## CH3NH2 adsorbed on the Hf/N-terminated HfN(100) surface
detailed balance with unit sticking on r2SCAN+rVV10//rev-vdW-DF2 results
remark: the same calculation in rev-vdW-DF2 missed its lab check on binding energies; the program warned about an electronic state
base-10 logarithm of the desorption rate constant in s⁻¹ at 200 °C: 3.0
base-10 logarithm of the desorption rate constant in s⁻¹ at 300 °C: 5.3
base-10 logarithm of the desorption rate constant in s⁻¹ at 400 °C: 6.8

## c-[C(CH2CH3)(SiCl2)CHCHCHCH] adsorbed on CoSi2(111) with Si termination
rev-vdW-DF2 results
sum of net atomic Bader charges over the adsorbate: -1.91 e
ΔWF on adsorption, 1.49 nm² per adsorbate: -0.32 eV
highest harmonic wavenumber of the adsorbate: 3010 cm^-1

## post-reaction complex in the gas-phase reaction of MoO2Br2 with Si(OSiH3)3 to give MoO2Br and SiBr(OSiH3)3, doublet; second reactant: a molecular model of an E′ centre, which is a threefold Si with an unpaired electron; surface modeled: silica
ωB97X-D3(BJ) results
length of the Mo–Br bond that is cleaved in the reaction: 4.76 Å
Mo–Br Mayer BO (bond cleaved in the reaction): 0.00
r(Si–Br) for the bond made in the reaction: 2.17 Å
MBO(Si–Br) for the bond formed during the reaction: 1.26

## unsupported 5-cation-layer (111) slab cleaved from ferroelectric o-ZrO2 (Pca21), polar axis c, with 2 × (F⁻ added on the positive face and O replaced by F on the negative face) per 46 Å² cell
one-shot HSE06 on r2SCAN+rVV10 orbitals and geometries results
remark: not checked against measurements
relative energy of the parent bulk polymorph, referenced to bulk monoclinic P21/c: 62.4 meV per cation
IP − IP_bare (each from the bulk valence band edge and averaged over both faces): -0.82 eV

## interstitial B in the Ru(0001) subsurface, 1.7 B atoms/nm², most stable site 2.15 to 4.3 Å deep
RPBE on rescaled rev-vdW-DF2 geometries results
remark: the same calculation in rev-vdW-DF2 missed its lab check on pure metals
absorption energy of B relative to BH3(g) − 3/2 H2(g) (negative = exothermic): 0.25 eV
relative energy vs. surface B: 1.10 eV

## clean Mo(110) surface, N atom (in NH; bonded to H, and to 3 Mo of the surface) of the adsorbed product of the step NH2* → NH* + H* (earlier: NH2 is adsorbed alone), coverage 0.89 per nm²
PBEsol ΔSCF on r2SCAN+rVV10 geometries results
remark: not checked against measurements; the product may have lower forms
EB(N 1s) + Φ(adsorbate-free surface) − EB(N 1s of N bonded to 3 H in gas-phase NH3): -3.30 eV

## dried a-SiO2 with strained, exposed Si sites and 1.4 free OH/nm², GeCl4 adsorbed, 1.45 nm² cell
r2SCAN+rVV10 results
remark: not checked against measurements; one patch of a glass that a learned potential made; the slab has a lower form
energy change on adsorption of the intact molecule (negative if bound): -0.57 eV

## displacement of 2 H2O from aqueous [Ru(H2O)6]³⁺ by one C2O4²⁻ ion to form [Ru(C2O4)(H2O)4]⁺, ligand, in any protonation state: oxalate
PBE0-D3(BJ)/SMD//B3LYP-D4 with no outer waters results
remark: the same calculation in ωB97M-V/SMD missed its lab check; the method's mean absolute error on like measurements is 8.8 log units
base-10 logarithm of the binding constant K at 25 °C: 27.1

## the reaction Al(N(CH3)2)3* + Ti(N(CH3)2)2Cl2* → Al(N(CH3)2)3Cl* + Ti(N(CH3)2)2Cl* on Al-terminated γ-TiAl(110)
RPBE//rev-vdW-DF2 results
remark: this method puts whole depositions too far uphill
reaction energy E_rxn, non-interacting separate adsorbates: 0.05 eV

## NiAl (space group Pm-3m), free-standing 1.82 nm thick (110) film, 9 atomic layers, with 8.6 O atoms/nm² adsorbed in an ordered layer on the top face
r2SCAN results
geometry-optimised interlayer separation (layers 1 and 2 from the top): 2.085 Å
geometry-optimised interlayer separation (layers 2 and 3 from the top): 2.016 Å
geometry-optimised interlayer separation (layers 3 and 4 from the top): 2.033 Å

## WSi2 (space group I4/mmm), Ni on Si's site
PBEsol results
remark: not checked against measurements
E_f − E_f,min for Ni sites, W-rich limit bounded by zero native defect formation energy: 0.00 eV
E_f − E_f,min for Ni sites, Si-rich limit bounded by zero native defect formation energy: 3.42 eV
defect formation energy relative to the lowest-energy Ni site, with chemical potentials halfway between their extremes: 0.00 eV

## hydrogen-passivated silicon (110) surface outside the reaction site, reaction NH3(g) → NH2* + H* (dissociative adsorption) at two top atoms that surface each other across a trough (bare Si and bare Si), 1.25 nm² cell
RPBE//r2SCAN+rVV10 results
remark: not checked against measurements
pre-reaction adsorption energy, negative when bound: -1.17 eV
reaction energy with the separated reactants as the zero of energy, to the product: -1.96 eV

## wurtzite aluminum nitride, C_{i}, charge +3, spin 1/2, about C3v symmetry, nucleus: C with 3 N at 1.46 to 1.47 Å and 3 Al at 2.24 to 2.25 Å, part of the defect and with the most spin
PBEsol on HSE06 geometries results
remark: this charge is never the stable one; a lower, rearranged state exists
A_iso(¹³C): 241 MHz
axial component b of the carbon-13 hyperfine tensor (A∥ = a + 2b): 49.6 MHz
Voronoi spin population of the atom: 0.453 electrons

## a-In–Ga–Zn–O with cation ratio In:Ga:Zn = 5:1:3, Ga atom (bonded to 4 O at 1.82 to 1.90 Å), defect-free, quenched sample 2
r2SCAN with semicore states results
remark: such values missed their lab check; a learned potential made the glass
C_Q(⁷¹Ga): 18.5 MHz

## pair of neutral Si and In atoms in vacuum, lowest electronic state found
scalar-relativistic r2SCAN results
highest occupied molecular orbital energy at a separation of 0.6 Å: -1.87 eV
highest occupied molecular orbital energy at a separation of 0.7 Å: -5.08 eV
highest occupied molecular orbital energy at a separation of 0.8 Å: -7.02 eV
highest occupied molecular orbital energy at a separation of 0.9 Å: -6.39 eV
highest occupied molecular orbital energy at a separation of 1 Å: -6.29 eV
highest occupied molecular orbital energy at a separation of 1.1 Å: -6.03 eV

## pair of neutral Ar and Ag atoms in vacuum, lowest electronic state found, classical scattering by the repulsive part of the potential, Ag striking Ar at rest, by laboratory energy
scalar-relativistic r2SCAN results
remark: not checked against measurements
nuclear contribution to the stopping cross section at 370 eV: 587 eV Å²
nuclear contribution to the stopping cross section at 1110 eV: 1070 eV Å²
nuclear contribution to the stopping cross section at 3700 eV: 1930 eV Å²
nuclear contribution to the stopping cross section at 11101 eV: 2830 eV Å²

## Li2BaMg2Si2 (space group R-3m), r2SCAN structure
PBEsol + Boltzmann transport with a constant mean free path results
remark: not checked against measurements; it has a gap, or nearly one, in some functional, so may be no metal
[ρ(B) − ρ(0)]/ρ(0) (orbital, B ⊥ J, mean of three axes, Bλ = 100 T nm): 2.2 %
[ρ(B) − ρ(0)]/ρ(0) (orbital, B ⊥ J, mean of three axes, Bλ = 1000 T nm): 99 %
orbital contribution to the longitudinal magnetoresistance at Bλ = 100 T nm, averaged over x, y and z: 0.73 %
orbital contribution to the longitudinal magnetoresistance at Bλ = 1000 T nm, averaged over x, y and z: 18 %

## amorphous Si36N22C28H54 (SiCN:H, [H] = 39 at.%), reaction Si-CH3 + NH3 → Si-NH2 + CH4 of one molecule with one Si-CH3 bond, at one 1.87 Å bond picked as typical, with the attacked Si bonded to 2 N and 2 C, and the leaving C to 3 H and 1 Si at angles of 107°, 111° and 115° to the bond, at the transition state
r2SCAN+rVV10 results
remark: the glass is a bond-switching model
partial charge of the attacked silicon from Bader analysis: 2.88 e
atoms-in-molecules (AIM) net charge of the leaving carbon: -0.39 e
Bader charge q of the N from the incoming molecule: -1.56 e
Bader charge of the transferred hydrogen: 0.53 e

## the reaction RhCl(CO)* → RhCl* + CO* on Rh(111) precovered with 4.0 I per nm², 1.01 nm² cell
rev-vdW-DF2 results
remark: this method puts whole depositions too far uphill
reaction energy E_rxn, non-interacting separate adsorbates: 0.14 eV

## gas-phase reaction SnCl3(NEt2) → SnCl3(NHEt) + C2H4
ωB97M-V//PBE0-D3(BJ) results
remark: not checked against measurements
single-step enthalpy barrier at 298 K: 290.4 kJ/mol
single-step Gibbs free energy barrier at 298 K and 1 bar: 289 kJ/mol
single-step Gibbs free energy barrier at 500 K and 1 bar: 289 kJ/mol
single-step Gibbs free energy barrier at 700 K and 1 bar: 289 kJ/mol

## β-Ga2O3 (space group C2/m), C on O's site, on the O site with 3 Ga neighbours at a mean 1.87 Å, net spin 1 μB at charge +5 and 0 μB at charge +4
r2SCAN results
remark: it has rearranged away from the named sites; the same atoms are lower as another defect; an unsure charge correction; one charge would lose its carrier to a band
configuration-coordinate difference ΔQ between the q = +5 and q = +4 equilibrium geometries: 10.18 amu^½ Å
maximum ionic displacement between the +5 and +4 charge states: 1.08 Å

## low-density amorphous InGaZnO4 (4.75 g/cm³), O atom (bonded to 1 In, 1 Ga and 1 Zn; 3.92 Å from the defect) at interstitial H (charge +1; as a hydroxyl; nearest metals Ga at 2.5 Å, Ga at 2.7 Å, In at 2.8 Å, Ga at 3.3 Å and Ga at 3.9 Å)
HSE06 on r2SCAN geometries results
remark: such values missed their lab check; a learned potential made the glass; includes a lasting rearrangement of the glass
nuclear quadrupole coupling constant C_Q of ¹⁷O: 6.60 MHz

## Bi-doped monoclinic ZrO2 (P21/c) with Bi on 12.5% of cation sites and charge-compensating vacancies on 3.12% of O sites, stress-free, one quasi-random Zr28Bi4O62 cell
r2SCAN results
remark: not checked against measurements; the monoclinic phase is strongly distorted
min(apc, bpc, cpc): 5.214 Å
second-longest pseudocubic lattice parameter: 5.241 Å
long-axis lattice parameter of the pseudocubic cell: 5.438 Å

## pentaniobium trisilicide (Nb5Si3) (space group I4/mcm)
RPBE//rev-vdW-DF2 results
remark: not checked against measurements
free energy of formation at 200 °C from harmonic phonons: -0.648 eV per atom
free energy of formation at 300 °C from harmonic phonons: -0.642 eV per atom
free energy of formation at 400 °C from harmonic phonons: -0.636 eV per atom

## Co(SiCl3)(CO)3⁺ → Co(SiCl3)(CO)2⁺ + CO (gas phase)
ωB97M-V//ωB97X-D3(BJ) results
remark: not checked against measurements; far from the other functionals; the double hybrid and the other functionals disagree
fragmentation energy at 0 K: 0.93 eV

## H-terminated Si0.5Ge0.5(100)-(2×1) (one H per dimer atom), reaction Ru(tmm)(CO)3 → Ru(tmm)(CO)2* + CO (Ru(tmm)(CO)3 = tricarbonyl(trimethylenemethane)ruthenium), 1.22 nm² cell, gas at 10 Pa
transition-state theory on ωB97M-V//r2SCAN+rVV10 results
remark: r2SCAN+rVV10 missed its lab check on sticking probabilities; one random arrangement of the alloy; with estimated vibrations
log10 of the first-order rate constant for reaction of the adsorbed species, in s⁻¹, at 250 °C: -5.2

## Cu3Au-type Pt3In, r2SCAN structure
r2SCAN results
Sharvin conductance per unit area through the (001) plane: 0.774 ×10¹⁵ S/m²
Sharvin conductance per unit area through the (110) plane: 0.759 ×10¹⁵ S/m²
Sharvin conductance per unit area through the (111) plane: 0.772 ×10¹⁵ S/m²

## m-hafnium oxide, (Sn_{Hf} + O_{i}) complex, charge +2, atom: O with 2 O at 1.46 to 1.51 Å and 2 Hf at 2.26 to 2.60 Å, part of the defect
PBEsol ΔSCF on r2SCAN geometries results
remark: such values missed their lab check; less sure, as charge may have moved towards the hole
O 1s binding energy minus its site-averaged value in the defect-free lattice: 5.17 eV

## amorphous In-Ga-O with In:Ga = 1:2, O atom (bonded to 1 In and 2 Ga; 3.18 Å from the defect) at an O vacancy (charge +2; the missing O was bonded to 4 Ga; nearest metals Ga at 2.1 Å, Ga at 2.1 Å, Ga at 2.1 Å, Ga at 2.2 Å and Ga at 3.3 Å)
r2SCAN results
remark: not checked against measurements; a learned potential made the glass; without the cell's charged background, about 0.2 eV higher per unit of positive charge; with the core hole its sign may differ
O 1s binding energy shift in the initial-state approximation, relative to the O mean in the pristine film: -0.32 eV
initial-state O 1s core-level binding energy shift relative to the same atom in the defect-free structure: -0.11 eV

## amorphous In-Zn-O with In:Zn = 1:1, In atom (with a share of the trapped electrons; neighbours O at 2.11, 2.16, 2.16, 2.25 and 2.27 Å; nearest metal In at 2.82 Å; 3.74 Å from the defect) at an O vacancy holding one H (charge -1; as H on metal; the missing O was bonded to 1 In and 3 Zn; nearest metals Zn at 1.8 Å, Zn at 2.1 Å, In at 2.2 Å, Zn at 2.4 Å and Zn at 3.3 Å)
LAK on r2SCAN geometries results
remark: such values missed their lab check, which had only other elements; a learned potential made the glass; it may ionize in a larger cell; metals trap two of the electrons, and in HSE06 such forms are almost never as stable as charge +1
C_Q (e²qQ/h) of ¹¹⁵In: 193 MHz
electric field gradient asymmetry parameter: 0.61

## SiF adsorbed on the Si-terminated TaSi2(10-12) surface
rev-vdW-DF2 results
sum of net atomic Bader charges over the adsorbate: -0.30 e
ΔWF on adsorption, 1.53 nm² per adsorbate: 0.13 eV
highest harmonic wavenumber of the adsorbate: 820 cm^-1

## gas-phase reaction RhCp(CO)2 + NH3 → Rh(NH2)(CO)2 + CpH
PBE0-D3(BJ) results
remark: not checked against measurements; the saddle lies below the separated products; the barrier from the reactants' complex may be much higher
enthalpy of activation at 298 K (one step, relative to separated reactants): 119.5 kJ/mol
entropic term ΔS‡ of the one-step barrier at 298 K and 1 bar, measured from separated reactants: -150 J/(mol K)